Formula, System, Theory, Remark, Result
bare Mo(110), "band of the rock of CH3 bonded to N (the highest in wavenumber of 4 such; one mode per cell) at the reacting site after the step SiMe3(NMe2) → SiMe3* + NMe2*, 1.1 nm² cell", GGA-PBEsol, not checked against measurements; the product may have lower forms, IR band intensity per simulation cell (electric field along the surface normal) 3.6 km/mol
"zinc-blende ZnS(110) slab bearing two intact H2S, one SH and one H for every three surface Zn atoms", "band of the rock of SH2 bonded to Zn (mixed with the wag of SH2 bonded to Zn; the lower in wavenumber of 2 such; one mode per cell) at the reacting site after the step S-H* + HfCl4 → S-HfCl3* + HCl, 1.2 nm² surface cell", rev-vdW-DF2, not checked against measurements; the product may have lower forms, IR band intensity per simulation cell (electric field along the surface normal) 0.0 km/mol
"Ge(100)-(2×1), with one OH and one H on each dimer, and every OH on the same side of the row", "band of the wag of CH2 bonded to C and N (mixed with the umbrella of CH3 bonded to C; 3 modes per cell) at the reacting site after the step O-H* + Hf(NEtMe)4 → O-Hf(NEtMe)3* + HNEtMe, 1.3 nm² cell", GGA-PBEsol, not checked against measurements; the product may have lower forms, IR band intensity per simulation cell (electric field along the surface normal) 5.1 km/mol
otherwise H-passivated Si(001)-(2×1) surface, "band of the antisymmetric Si-H stretch of SiH2 bonded to Cl and Sn (one mode per cell) at the reacting site after the step SiH2Cl2(g) → SiH2Cl* + Cl* (at the two atoms of one dimer (bare Si and bare Sn)), 2.4 nm² surface cell", GGA-PBEsol, not checked against measurements; the product may have lower forms, IR band intensity per simulation cell (electric field along the surface normal) 3.8 km/mol
β-Si3N4(10-10) with 4.5 NH2 and 4.5 NH per nm², "band of the scissor of NH2 bonded to Si (4 modes per cell) at the reacting site after the step N-H* + HfCl4 → N-HfCl3* + HCl, 1.3 nm² cell", GGA-PBEsol, "not checked against measurements; the product may have lower forms; rough, from few k-points", "integrated IR absorption intensity per cell, summed over both in-plane polarisations 42 km/mol"
"SiO2(101) (α-cristobalite, 4.9 single silanols/nm²)", "band of the Si-O stretch of OH bonded to Hf and Si (one mode per cell) at the reacting site after the step Hf-O-H* + SiCl4 → Hf-O-SiCl3* + HCl (earlier: HfCl4 binds at O-H and loses Cl as HCl, then H2O replaces the grafted group's Cl with OH, releasing HCl (three times)), 1.6 nm² surface cell", GGA-PBEsol, not checked against measurements; another conformer than in r2SCAN+rVV10; a dipole slope is far from the other methods'; the product may have lower forms, IR band intensity per simulation cell (electric field along the surface normal) 43 km/mol
hydroxylated α-Al2O3(0001) surface with 15.3 bridging OH groups per nm², "band of the bend of OH bonded to two Al (the 3rd highest in wavenumber of 3 such; one mode per cell) at the reacting site before the step O-H* + HfBr4 → O-HfBr3* + HBr, 1.4 nm² surface cell", GGA-PBEsol, "not checked against measurements; less sure, as it couples to atoms that were held", IR band intensity per simulation cell (electric field along the surface normal) 4.5 km/mol
"hydroxylated monoclinic HfO2(-111), with 2.3 terminal OH and 2.3 bridging OH per nm²", "band of the Hf-O stretch of OH bonded to two Hf (one mode per cell) at the reacting site after the step O-MoF5* + H2O → O-MoF4(OH)* + HF (earlier: MoF6 binds at O-H and loses F as HF), 1.3 nm² cell", r2SCAN+rVV10, "not checked against measurements; other bonds also changed, which the equation doesn't show; the product may have lower forms; less sure, as it couples to atoms that were held", IR band intensity per simulation cell (electric field along the surface normal) 0.1 km/mol